{"formula": "Ga2AlAs3", "sg": "P3m1", "case": "(11-20) facet, d_slab = 4.0 Å", "xc": "PBE+D3", "remark": "doubtful: it includes the strain energy of another functional's geometry", "specific surface energy [J/m²]": 0.66}
{"formula": "Cu2AlGaO4", "sg": "P-3m1", "case": "(11-20) surface, 4.4 Å film", "xc": "PBE+D3(BJ)", "remark": "doubtful: it includes the strain energy of another functional's geometry", "specific surface energy [J/m²]": 1.69}
{"formula": "AuIn", "sg": "P4/mmm", "case": "(110) facet, d_slab = 8.0 Å", "xc": "DFT (PBE)", "specific surface energy [J/m²]": 0.33}
{"formula": "BaFe2P2", "sg": "I4/mmm", "case": "(101) facet, d_slab = 10.8 Å", "xc": "SevenNet-l3i5 (machine-learned potential)", "specific surface energy [J/m²]": 1.03}
{"formula": "Cd3SSe2", "sg": "P-3m1", "case": "(11-20) facet, d_slab = 7.9 Å", "xc": "RPBE", "remark": "doubtful: it includes the strain energy of another functional's geometry", "specific surface energy [J/m²]": 0.34}
{"formula": "Mg2Sn3O8", "sg": "C2/m", "case": "(100) facet, d_slab = 9.9 Å", "xc": "rigid-ion Morse (force field)", "specific surface energy [J/m²]": 0.59}
{"formula": "ordered PtGe0.5Si0.5", "sg": "Pmn21", "case": "(100) facet, d_slab = 7.3 Å", "xc": "rev-vdW-DF2", "remark": "doubtful: it includes the strain energy of another functional's geometry", "specific surface energy [J/m²]": 1.53}
{"formula": "B20 MnSi", "sg": "P213", "case": "(001) facet, d_slab = 9.0 Å", "xc": "DFT (PBE)", "specific surface energy [J/m²]": 2.05}
{"formula": "NbMo5", "sg": "P2/m", "case": "(100) facet, d_slab = 11.0 Å", "xc": "DFT (PBE)", "specific surface energy [J/m²]": 3.07}
{"formula": "ordered In0.5Al0.5N", "sg": "R3m", "case": "(11-20) facet, d_slab = 5.0 Å", "xc": "DFT (PBEsol)", "specific surface energy [J/m²]": 1.72}
{"formula": "ordered Mg0.25Zn0.75O", "sg": "Cm", "case": "(010) facet, d_slab = 8.1 Å", "xc": "optB88-vdW", "remark": "doubtful: it includes the strain energy of another functional's geometry", "specific surface energy [J/m²]": 1.34}
{"formula": "LaIrSi3", "sg": "I4mm", "case": "(100) facet, d_slab = 4.3 Å", "xc": "DFT (PBE)", "specific surface energy [J/m²]": 1.30}
{"formula": "wurtzite BP", "case": "(10-10) facet, d_slab = 11.0 Å", "xc": "PBE+D4", "remark": "doubtful: it includes the strain energy of another functional's geometry", "specific surface energy [J/m²]": 1.93}
{"formula": "ordered GaAs0.8Sb0.2", "sg": "R3m", "case": "(11-20) facet, d_slab = 6.1 Å", "xc": "MACE-MPA-0 (machine-learned potential)", "specific surface energy [J/m²]": 0.52}
{"formula": "wurtzite InN", "sg": "P63mc", "case": "(11-20) surface, 8.8 Å film", "xc": "DFT (PBEsol)", "specific surface energy [J/m²]": 1.46}
{"formula": "NiCu", "sg": "P-6m2", "case": "(11-20) surface, 6.2 Å film", "xc": "PET-OMat-S (machine-learned potential)", "specific surface energy [J/m²]": 2.09}
{"formula": "Hf4PdCd", "sg": "C2/m", "case": "(100) facet, d_slab = 5.9 Å", "xc": "DFT (r2SCAN)", "remark": "doubtful: it includes the strain energy of another functional's geometry", "specific surface energy [J/m²]": 2.87}
{"formula": "V2MnCo", "sg": "P4/mmm", "case": "(110) surface, 4.0 Å film", "xc": "DFT (PBEsol)", "specific surface energy [J/m²]": 2.69}
{"formula": "InGaAs2", "sg": "P3m1", "case": "(11-20) surface, 10.4 Å film", "xc": "DFT (PBEsol)", "specific surface energy [J/m²]": 0.47}
{"formula": "Ga2Al3As4Sb", "sg": "R3m", "case": "(11-20) facet, d_slab = 4.1 Å", "xc": "MACE-MPA-0 (machine-learned potential)", "specific surface energy [J/m²]": 0.53}
{"formula": "VFe2Co", "sg": "P4/mmm", "case": "(110) facet, d_slab = 8.1 Å", "xc": "PW91", "remark": "doubtful: it includes the strain energy of another functional's geometry", "specific surface energy [J/m²]": 2.41}
{"formula": "In2Ga2PAs3", "sg": "Cm", "case": "(010) facet, d_slab = 8.2 Å", "xc": "DFT (PBEsol)", "specific surface energy [J/m²]": 0.55}
{"formula": "CaZnBiF", "sg": "P4/nmm", "case": "(100) facet, d_slab = 8.4 Å", "xc": "PET-MAD-S 1.6 (machine-learned potential)", "specific surface energy [J/m²]": 0.44}
{"formula": "stishovite (SiO2)", "sg": "P42/mnm", "case": "(001) surface, 6.7 Å film", "xc": "DFT (PBEsol)", "specific surface energy [J/m²]": 2.99, "experimental value": "SiO2 (amorphous): mean surface energy = 0.26 J/m² (296 K, total surface energy (enthalpy), heat of solution)"}
{"formula": "CoNiAl2", "sg": "P21", "case": "(001) facet, d_slab = 4.6 Å", "xc": "DFT (PBE)", "remark": "doubtful: it includes the strain energy of another functional's geometry", "specific surface energy [J/m²]": 1.83}
{"formula": "PdNiSi2", "sg": "Pmm2", "case": "(110) facet, d_slab = 9.1 Å", "xc": "SevenNet-l3i5 (machine-learned potential)", "specific surface energy [J/m²]": 0.80}
{"formula": "bcc Fe", "case": "(110) facet, d_slab = 3.9 Å", "xc": "DFT (PBEsol)", "specific surface energy [J/m²]": 2.86, "experimental value": "Fe (δ, Im-3m): mean surface energy = 1.91 J/m² (at melting point, in argon, zero creep)"}
{"formula": "FeNiB2", "sg": "Pmn21", "case": "(010) facet, d_slab = 5.1 Å", "xc": "MACE-MPA-0 (machine-learned potential)", "specific surface energy [J/m²]": 2.35}
{"formula": "CaBrCl", "sg": "P2/m", "case": "(110) facet, d_slab = 10.6 Å", "xc": "PET-OMAD-S+D3(BJ) (machine-learned potential)", "specific surface energy [J/m²]": 0.43}
{"formula": "TaW", "sg": "Cmmm", "case": "(100) facet, d_slab = 9.7 Å", "xc": "DFT (PBE)", "specific surface energy [J/m²]": 3.46}
{"formula": "MoAs", "sg": "I41md", "case": "(110) facet, d_slab = 7.1 Å", "xc": "PET-OMat-S (machine-learned potential)", "specific surface energy [J/m²]": 1.54}
{"formula": "PbF2", "sg": "P41212", "case": "(001) facet, d_slab = 12.1 Å", "xc": "DFT (PBEsol)", "specific surface energy [J/m²]": 0.32}